First-principles data

DFT (PBEsol) run on SnZr₃O₈ [I4̄2m, tetragonal] (remark: doubtful: the cell and its end members may not have kept one structure) finished: mixing energy relative to ZrO₂ and SnO₂ in the P42/nmc structure = -7.970 meV per atom